Computed values

[PET-MAD-S 1.6 (machine-learned potential)] Nb2WCN2 (P-6m2): average volume per atom = 10.9 Å^3/atom
[HSE] Ga₄InCuSe₈ (P-42m, No. 111), chlorine at the selenium position (next to 1 Cu and 2 Ga), site fraction 1/16: calculated width of the largest electronic gap close to E_F = 1.068 eV, calculated highest occupied to lowest unoccupied eigenvalue gap = 0.000 eV
[HISS] MnFe3PtNi3 (Cm) (remark: not the ground state): calculated bandgap = 0.00 eV
[GGA-PBEsol] NiBa₂F₆, (0001)-cut slab, ca. 9 Å thick, in the ordered crystal's own setting, outermost Ba sites occupied by Sr: net spin moment = 0.22 Bohr magnetons per atom
[MS-B86bl] Fe3C-type Pt₃Si: near-Fermi-level density of states (DOS, window half-width ≈ 0.4 eV) = 0.327 states/eV per atom
[r²SCAN] Sn₂Zn₂SrBa (11-20) (P-3m1, No. 164), 6.9 Å slab: near-Fermi-level density of states (DOS, window half-width ≈ 0.2 eV) = 0.483 states/eV per atom
[LDA+U] ULiO₃ (11-20) (R3c, No. 161), 10.8 Å slab: CBM depth below vacuum = 3.54 eV
[GW (G0W0@r2SCAN)] Zn₂CdMg₂O₅ (Imm2, No. 44), mercury at the zinc position (site 1 of 2), site fraction 1/10: calculated width of the largest electronic gap close to E_F = 1.922 eV, calculated highest occupied to lowest unoccupied eigenvalue gap = 1.922 eV